clean Rh(111), surface Rh atom (bonded to 9 Rh, and to 2 C of the adsorbate; 0.2 Å above the adsorbate-free surface's top heavy atom; one of 3 alike) beside intact adsorbed benzene, 1.01 nm⁻² coverage | RPBE ΔSCF on r²SCAN+rVV10 geometries (remark: its lab check passed, but had no case like this) | binding energy of the Rh 3d5/2 photoemission line (zero at the Fermi level, calibrated using one measured line) 307.14 eV | rhodium 3d5/2 core-electron binding energy shift (ΔCEBE) from the same level in the substrate -0.08 eV